DFT results

Compound, Case, Theory, Remark, Result
vacuum-separated ZrO2 (001) slab containing 6 cation planes and constructed from the tetragonal structure (space group P42/nmc), "top and bottom surfaces each with 2 NH3 added per 26 Å², Miller indices of the 3.6 × 3.6 × 5.2 Å cell", HSE06 on r2SCAN+rVV10 geometries, not checked against measurements; it may have no barrier to the lower form; sensitive to the arrangement of H; only metastable; the k-mesh can miss a band edge, "electron affinity (from the bulk band edge, mean of both faces) -0.56 eV"
a free-standing (101) film of 5 cation layers cut from tetragonal (P42/nmc) Hf0.5Zr0.5O2, "indexed on a 3.6 × 3.6 × 5.2 Å cell, Hf and Zr in alternate planes, in-plane lattice relaxed, with areas as cut, bare", one-shot HSE06 on r2SCAN+rVV10 orbitals and geometries, not checked against measurements; the k-mesh can miss a band edge, "electron affinity (from the bulk band edge, face with the higher vacuum level) 2.51 eV; electron affinity (from the bulk band edge, face with the lower vacuum level) 2.38 eV"
vacuum-separated HfO2 (101) slab containing 5 cation planes and constructed from the tetragonal structure (space group P42/nmc), "top and bottom surfaces each with 4 HF added per 45 Å², Miller indices of the 3.6 × 3.6 × 5.2 Å cell", r2SCAN+rVV10, not checked against measurements; it may have no barrier to the lower form; sensitive to the arrangement of H; only metastable; the k-mesh can miss a band edge, "electron affinity (from the bulk band edge, face with the higher vacuum level) 1.49 eV; electron affinity (from the bulk band edge, face with the lower vacuum level) 1.43 eV"